Simulation summary

LDA gives a (100) slab of HfGeO4 (hafnium germanate) (Cmmm, orthorhombic) (6.5 Å film) an ionization energy of 8.37 eV. HSE06@PBE predicts that a (001) slab of thenardite (sodium sulfate) (Fddd, orthorhombic) (12.5 Å film) has an ionization energy of 8.37 eV. r²SCAN gives a (110)-oriented chalcopyrite copper gallium diselenide surface (I-42d, tetragonal) (13.8 Å film) an ionization energy of 5.24 eV. WC predicts that a (0001)-oriented Cu3InO2 surface (R-3m, rhombohedral) (6.5 Å film) has an ionization energy of 4.84 eV. PBEsol gives a 2D slab of InTe (indium monotelluride) an ionization energy of 5.21 eV. revPBE+D3 gives a sheet of BiSbI6 (R3) (2 layers) an ionization energy of 5.80 eV. PBEsol gives a (010)-oriented InSc3N4 surface (C2/m, monoclinic) (8.0 Å film) an ionization energy of 3.82 eV. r²SCAN+rVV10 predicts that a 2D slab of MoSeTe (Cm, monoclinic) (1 layer) has an ionization energy of 5.16 eV. PBE gives a (001)-oriented scheelite-type barium tungstate surface (I41/a, tetragonal) (6.5 Å film) an ionization energy of 6.86 eV. r²SCAN gives a (100)-oriented rutile-type silica surface (10.5 Å film) an ionization energy of 9.04 eV. Experiment gives SiO2 (amorphous) an ionisation energy of 9.4 eV. PBE+D3(BJ) predicts that the (11-20) surface of 2H-SiC (P63mc) (7.7 Å film, hydrogen-capped) has an ionization energy of 5.17 eV. PBE predicts that a (010)-oriented Ge2STe surface (Cm, monoclinic) (8.1 Å film) has an ionization energy of 4.94 eV. PBE+D3(BJ) gives the (010) surface of GeSi2N4 (P21/m) (7.4 Å film) an ionization energy of 5.71 eV. LAK gives a (100)-oriented rutile germanium dioxide surface (P42/mnm, tetragonal) (9.0 Å film) an ionization energy of 8.99 eV. SCAN gives a 2D slab of BN (boron nitride) (P-6m2, hexagonal) (1 layer) an ionization energy of 6.09 eV. PBEsol gives a (010) slab of Ta2O5 (tantalum pentoxide) (Pmmn, orthorhombic) (13.0 Å film) an ionization energy of 5.63 eV.